First-principles data

Calculations on a bilayer of MoSiGeN4 (N-Ge-N-Mo-N-Si-N from the bottom) on MoSiGeN4 (N-Si-N-Mo-N-Ge-N from the bottom) sliding from AbBcBbA BcCaCcB to AbBcBbA CaAbAaC stacking (atomic planes listed from the bottom, A/B/C for anions and a/b/c for cations) with LDA (remark: the same calculation in r2SCAN+rVV10 missed its lab check) yield a FK-model width of a shear domain boundary of 7.09 nm.
With LDA, we obtain for the GaSe-type In₂SeTe bilayer (upper layer Te-In-In-Se, lower layer Se-In-In-Te, from the bottom) sliding from AbbA BccB to AbbA CaaC stacking (atomic planes listed from the bottom, A/B/C for anions and a/b/c for cations) (remark: the same calculation in r2SCAN+rVV10 missed its lab check) a FK-model width of a shear domain boundary of 3.12 nm.
With LDA, we obtain for bilayer MoSSe along the AbA BcB → AbA CaC sliding path (bottom layer Se-Mo-S, top layer S-Mo-Se, read upward) (under 8 GPa of vertical compressive stress, atomic planes lettered upward, capitals mark anions) (remark: the same calculation in r2SCAN+rVV10 missed its lab check) a FK-model width of a shear domain boundary of 1.88 nm.
Calculations on a bilayer of GaSe-type GaInS2 (S-Ga-In-S from the bottom) on GaSe-type GaInS2 (S-In-Ga-S from the bottom) sliding from AbbA BccB to AbbA CaaC stacking (atomic planes listed from the bottom, A/B/C for anions and a/b/c for cations) with optB86b-vdW (remark: the same calculation in r2SCAN+rVV10 missed its lab check) yield a FK-model width of a shear domain boundary of 3.59 nm.